First-principles data

AgCa₂PdZn (space group C2/c) | r²SCAN+SOC (remark: doubtful: it includes the strain energy of another functional's geometry) | energy of mixing from Ca2Pd2Zn and Ca2Ag2Zn in the Immm structure 8.92 meV/atom
AgCa₄Pd₃Zn₂ (space group C2) | optB88-vdW (remark: doubtful: it includes the strain energy of another functional's geometry) | energy of mixing from Ca2Pd2Zn and Ca2Ag2Zn in the Immm structure 2.75 meV/atom